DFT results

The B-Sc pair (B(Mg)–Sc(Mg)) in magnesium oxide (MgO) (charge -1, spin 1/2, about Cs symmetry, nucleus: O with 1 B at 1.37 Å and 5 Mg at 2.05 to 2.41 Å, 1.37 Å from the atom with the most spin) was studied in r2SCAN on HSE06 geometries (remark: in a test radical the isotropic part was over 25% off the all-electron value), where its isotropic hyperfine interaction with the oxygen-17 nucleus equals -16.8 MHz and its uniaxial hyperfine constant b of the oxygen-17 nucleus (A∥ = a + 2b) equals -12.2 MHz.
Within HSE06 hybrid DFT, Lu on Hf's site next to Lu on Hf's site in monoclinic HfO2 in P21/c (charge -1, spin 1/2, about C1 symmetry, nucleus: O with 2 Hf at 2.01 to 2.03 Å and 1 Lu at 2.25 Å, 2.79 Å from the atom with the most spin) (remark: this charge is never the stable one) is found to have an isotropic hyperfine interaction with the oxygen-17 nucleus of -2.46 MHz, a uniaxial hyperfine constant b of the oxygen-17 nucleus (A∥ = a + 2b) of -3.76 MHz, an electric quadrupole interaction constant eQV_zz/h of O-17 of 1.02 MHz, an asymmetry parameter η of 0.54, a Voronoi spin population of the atom of 0.019 electrons and a p-orbital spin population in the atom's PAW sphere of 0.018 electrons.
A substitutional Cu impurity at the Ge site in rutile germanium dioxide (charge +1, spin 2, about C2v symmetry, nucleus: O with 2 Ge at 1.83 to 1.87 Å and 1 Cu at 1.90 Å, 1.9 Å from the atom with the most spin, mean of 2 alike) was studied in r2SCAN on HSE06 geometries (remark: not a gapped ground state in this method; in a test radical the isotropic part was over 25% off the all-electron value), where its isotropic hyperfine interaction with the oxygen-17 nucleus equals -17.5 MHz and its uniaxial hyperfine constant b of the oxygen-17 nucleus (A∥ = a + 2b) equals -6.11 MHz.
Within HSE06 hybrid DFT, F on O's site next to interstitial F in monoclinic ZrO2 in P21/c (charge -1, spin 1/2, on the O site with 3 Zr at a mean 2.09 Å, about C1 symmetry, nucleus: O with 4 Zr at 2.17 to 2.30 Å, 2.19 Å from the atom with the most spin) is found to have an isotropic hyperfine interaction with the oxygen-17 nucleus of 2.26 MHz, a uniaxial hyperfine constant b of the oxygen-17 nucleus (A∥ = a + 2b) of -4.06 MHz, an electric quadrupole interaction constant eQV_zz/h of O-17 of -0.27 MHz, an asymmetry parameter η of 0.87, a Voronoi spin population of the atom of 0.049 electrons and a p-orbital spin population in the atom's PAW sphere of 0.008 electrons.
Ca on Y's site next to Zr on Y's site in cubic Y2O3 in Ia-3 (charge +1, spin 1/2, on the Y site with 6 O at a mean 2.28 Å and the Y site with 6 O at a mean 2.28 Å, about C1 symmetry, nucleus: O with 4 Y at 2.25 to 2.34 Å, 2.85 Å from the atom with the most spin) was studied in DD-PBE0 on HSE06 geometries, where its isotropic hyperfine interaction with the oxygen-17 nucleus equals -6.86 MHz, its uniaxial hyperfine constant b of the oxygen-17 nucleus (A∥ = a + 2b) equals -9.39 MHz, its electric quadrupole interaction constant eQV_zz/h of O-17 equals 0.85 MHz and its Voronoi spin population of the atom equals 0.053 electrons.
The N-vacancy pair (N(O)–V(In)) in monoclinic IGZO (InGaZnO4) in P2/m, no. 10 (Ga and Zn ordered in rows, charge -1, spin 1/2, on the In site with 6 O at a mean 2.19 Å and the O site with 1 Ga and 3 In at a mean 2.15 Å, about C1 symmetry, nucleus: O with 2 Ga at 1.88 to 1.95 Å and 2 Zn at 2.00 to 2.25 Å, 2.72 Å from the atom with the most spin) was studied in PBEsol on HSE06 geometries (remark: this charge is never the stable one), where its isotropic hyperfine interaction with the oxygen-17 nucleus equals -16.4 MHz, its uniaxial hyperfine constant b of the oxygen-17 nucleus (A∥ = a + 2b) equals -5.35 MHz, its electric quadrupole interaction constant eQV_zz/h of O-17 equals 4.24 MHz and its Voronoi spin population of the atom equals 0.032 electrons.
Within HSE06 hybrid DFT, the C-La pair (C(O)–La(Al)) in alpha-alumina (charge -1, spin 1/2, about C1 symmetry, nucleus: O with 4 Al at 1.85 to 1.95 Å, 2.67 Å from the atom with the most spin) is found to have an isotropic hyperfine interaction with the oxygen-17 nucleus of -20.6 MHz, a uniaxial hyperfine constant b of the oxygen-17 nucleus (A∥ = a + 2b) of -3.61 MHz, an electric quadrupole interaction constant eQV_zz/h of O-17 of 2.09 MHz, an asymmetry parameter η of 0.53, a Voronoi spin population of the atom of 0.025 electrons and an integrated s spin density inside the atomic PAW sphere of 0.002 electrons.
Within PBEsol on HSE06 geometries, the Al-Al pair (Al(Si)–Al(Si)) in zircon-type ZrSiO4 (charge -1, spin 1/2, about Cs symmetry, nucleus: O with 1 Si at 1.63 Å and 2 Zr at 2.13 to 2.32 Å, 2.79 Å from the atom with the most spin, mean of 2 alike) (remark: this charge is never the stable one) is found to have an isotropic hyperfine interaction with the oxygen-17 nucleus of -2.59 MHz, a uniaxial hyperfine constant b of the oxygen-17 nucleus (A∥ = a + 2b) of -6.19 MHz and a Voronoi spin population of the atom of 0.038 electrons.
Within PBEsol on HSE06 geometries, the F-P pair (F(O)–P(Si)) in zircon-type hafnium silicate (charge -1, spin 1/2, about C1 symmetry, nucleus: O with 1 P at 1.70 Å and 2 Hf at 2.11 to 2.16 Å, 1.7 Å from the atom with the most spin) (remark: this charge is never the stable one) is found to have an isotropic hyperfine interaction with the oxygen-17 nucleus of -61.0 MHz, a uniaxial hyperfine constant b of the oxygen-17 nucleus (A∥ = a + 2b) of -16.1 MHz, an electric quadrupole interaction constant eQV_zz/h of O-17 of -2.85 MHz and a Voronoi spin population of the atom of 0.112 electrons.
The Al-Ta pair (Al(Hf)–Ta(Hf)) in ordered Hf0.5Zr0.5O2 in Pc, no. 7 (polar orthorhombic phase, Hf and Zr in alternate (001) planes, charge +1, spin 1/2, about C1 symmetry, nucleus: O with 1 Al at 1.95 Å, 1 Zr at 2.37 Å and 1 Hf at 2.47 Å, with the most spin) was studied in HSE06 hybrid DFT, where its isotropic hyperfine interaction with the oxygen-17 nucleus equals -48.7 MHz, its uniaxial hyperfine constant b of the oxygen-17 nucleus (A∥ = a + 2b) equals -120 MHz, its electric quadrupole interaction constant eQV_zz/h of O-17 equals -12.9 MHz, its asymmetry parameter η equals 0.30, its Voronoi spin population of the atom equals 0.794 electrons and its integrated s spin density inside the atomic PAW sphere equals 0.012 electrons.
Within HSE06 hybrid DFT, the N-Ti pair (N(O)–Ti(In)) in bixbyite indium oxide (charge +3, spin 1/2, on the In site with 6 O at a mean 2.19 Å, about C1 symmetry, nucleus: O with 1 N at 1.34 Å and 1 Ti at 1.98 Å, 1.34 Å from the atom with the most spin) is found to have an isotropic hyperfine interaction with the oxygen-17 nucleus of -27.3 MHz, a uniaxial hyperfine constant b of the oxygen-17 nucleus (A∥ = a + 2b) of -47.0 MHz, an electric quadrupole interaction constant eQV_zz/h of O-17 of -9.32 MHz, an asymmetry parameter η of 0.46, a Voronoi spin population of the atom of 0.270 electrons and an integrated s spin density inside the atomic PAW sphere of 0.005 electrons.
Within HSE06 hybrid DFT, N on O's site next to N on O's site in hexagonal La2O3 in P-3m1 (charge -1, spin 1/2, on the O site with 6 La at a mean 2.73 Å and the O site with 4 La at a mean 2.39 Å, about Cs symmetry, nucleus: O with 4 La at 2.37 to 2.45 Å, 3.07 Å from the atom with the most spin) (remark: this charge is never the stable one) is found to have an isotropic hyperfine interaction with the oxygen-17 nucleus of -3.22 MHz, a uniaxial hyperfine constant b of the oxygen-17 nucleus (A∥ = a + 2b) of -3.04 MHz, an electric quadrupole interaction constant eQV_zz/h of O-17 of -0.55 MHz, an asymmetry parameter η of 0.33, a Voronoi spin population of the atom of 0.020 electrons and an integrated s spin density inside the atomic PAW sphere of 0.001 electrons.